DFT results

## amorphous In-Zn mixed oxide with a molar In-to-Zn ratio of 1:5, Zn atom (with a share of the trapped electrons; neighbours O at 2.01, 2.05 and 2.21 Å; nearest metal Zn at 2.68 Å; 2.54 Å from the defect) at interstitial H (charge -1; as a hydroxyl; nearest metals In at 2.3 Å, Zn at 2.4 Å, Zn at 2.5 Å, Zn at 2.5 Å and Zn at 2.6 Å)
LAK on r²SCAN geometries results
remark: such values missed their lab check; a learned potential made the glass; metals trap two of the electrons, and in HSE06 such forms are almost never as stable as charge +1
electric quadrupole interaction constant C_Q(⁶⁷Zn): 21.3 MHz
quadrupolar asymmetry parameter η_Q: 0.29

## ZrO2:Er (Pca2₁, 18.8% cation-site substitution, 4.69% of O sites vacant for charge balance), σ = 0, single SQS configuration, Zr26Er6O61
HSE06 on r²SCAN+rVV10 geometries results
remark: not checked against measurements; the polar phase is strongly distorted; a more distorted form of the stress-free polar phase is lower; 4f levels left out
computed bandgap (counting any defect levels): 5.02 eV